Simulation summary

When Cd6S4SeTe (P3m1) is calculated with Stillinger-Weber (force field), the shear modulus (Hill average) is 33.96 GPa, the Young's modulus (Hill average) is 84.95 GPa, the elastic constant C11 is 103.4 GPa, the elastic constant C12 is 35.16 GPa, the elastic constant C13 is 31.20 GPa and the elastic constant C33 is 108.8 GPa.

When Ag2CdSiS2Te2 (Fmm2) is calculated with PET-OMAD-S (machine-learned potential), the bulk modulus is 52 GPa.

We ran HSEsol on Ir2Cu2Pd (C2/m) and found that its theoretical band gap is 0.00 eV.

We ran MS0 on AgHg2InTe2Se2 (Fmm2) and found that its energy of mixing from AgHg2InSe4 and AgHg2InTe4 in the I-42m structure is 10.31 meV/atom.